{"compound": "(101)-oriented alpha-cristobalite SiO₂ with 4.9 Q3 Si-OH surface sites per nm²", "system": "band of the Mo-Cl stretch of Cl bonded to Mo (one mode per cell) at the reacting site after the step O-MoCl4* + BEt3 → O-MoEtCl3* + BEt2Cl (earlier: MoCl5 binds at O-H and loses Cl as HCl), lateral cell size 1.6 nm²", "method": "DFT (PBEsol)", "remark": "such values missed their lab check in r2SCAN+rVV10; the product may have lower forms; less sure, as it couples to atoms that were held", "harmonic vibrational frequency [1/cm]": 329}